DFT results

* YInN2 (space group P4/mmm): DFT (PBE) elastic constant C44 104.4 GPa
* B1 SrSe: DFT (PBEsol) static permittivity 11.5 [experiment: static permittivity 8.5]
* Au1 Cl3 Li2 (space group Cmcm, no. 63): revPBE+D3 energy of formation -1.38 eV per atom
* Sn3 Ti5 (space group P6₃/mcm, no. 193), under biaxial strain of -1.2% in the (0001) plane: PW91 density of states within about 0.4 eV of the Fermi level 0.962 states/eV per atom
* Cr1 N2 W1 (space group P3m1, no. 156), ordered, space group P3m1, 6% unlike pairs: DFT (PBE) density of states within about 0.4 eV of the Fermi level 0.561 states/eV per atom
* Co3 Ge1 S2 Sn1 (space group R3̄m, no. 166), ferromagnetic configuration: DFT (PBEsol) density of states within about 0.4 eV of the Fermi level 0.568 states/eV per atom, spin polarisation near the Fermi level 7.23 %, largest spin moment on one atom 0.171 μB
* Al3 Ga1 In2 N6 (space group P31m, no. 157): HSE06@PBE theoretical smallest direct gap 2.535 eV
* Co2 Si1 (space group P6₃/mmc, no. 194), at p = 6 GPa: DFT-LDA density of states within about 0.2 eV of the Fermi level 0.842 states/eV per atom
* In3AlO6 (space group R3), +5.4% shear strain between [1-100] and [0001]: DFT (PBEsol) theoretical smallest direct gap 1.512 eV
* Al1 Nb1 O6 Sr2 (space group P4/mmm, no. 123), -0.75% uniaxial deformation along [100]: HSE06@PBE theoretical smallest direct gap 3.075 eV
* Cl1 N1 Zn2 (space group P3m1, no. 156): SevenNet-0+D3(BJ) (machine-learned potential) lowest optical phonon at the zone centre (negative if imaginary) 58.35 cm⁻¹
* Sc2HgS2Te2 (space group R3m): PBE+D3(BJ) (remark: doubtful: the gap is so narrow that the bands may be inverted) hole mass (harmonic mean over directions) 0.289 m_e